Computed values

formula  symmetry  system  functional  remark  result
cubic AlP  #216  Si_P at the P core of the 30° Shockley partial dislocation, Burgers vector 1/6⟨112⟩, line along ⟨110⟩, glide plane (111), core structure: glide set, with its core atoms paired along the line, one defect per 15.5 Å of line  DFT-r2SCAN  this method missed its lab check in Si; the clean dislocation would itself be charged; includes the potential of a charged line, which depends on the cell  binding energy to the dislocation (positive if they attract, charge -1) 1.15 eV
WF6 on the bare InAs(110) surface  -  non-dissociative adsorption, θ = 0.64 nm⁻²  r2SCAN+rVV10  -  deformation energy of the surface 0.29 eV; deformation energy of the adsorbate 1.44 eV; interaction energy of the deformed adsorbate and surface -2.39 eV; nonlocal dispersion term of the adsorption energy -0.35 eV
SiHF2-SiH3 + HF2⁻ + NH4⁺ (aqueous Si–Si cleavage, Si cluster model)  -  extra explicit H2O: 3, etchant: 1 mol/L, preassociated, mechanism: associative  LC-ωPBE-D3(BJ)/SMD//B3LYP-D4  this method missed its lab check  Gibbs energy of the reactant complex relative to the separated reactants (25 °C) 24.1 kJ/mol; Gibbs energy of the first transition state relative to the separated reactants (Si-F forms, 25 °C) 25.7 kJ/mol; Gibbs energy of the first intermediate relative to the separated reactants (adduct, 25 °C) -1.5 kJ/mol; Gibbs energy of the second transition state relative to the separated reactants (Si-F forms and H transfer, 25 °C) 36.5 kJ/mol; Gibbs energy of the second intermediate relative to the separated reactants (adduct, 25 °C) 30.1 kJ/mol; Gibbs energy of the third transition state relative to the separated reactants (Si-Si breaks, 25 °C) 79.5 kJ/mol
initially clean β-Si3N4(10-10) surface after adsorption of 0.8 HBr molecules per nm²  -  reaction HBr(g) → HBr(surface, split or whole), lateral cell area of 1.32 nm²  HSE06//r2SCAN+rVV10  not checked against measurements; a rebuilt layer, which a real surface needn't reach  mean reaction energy (from zero up to this coverage) -4.05 eV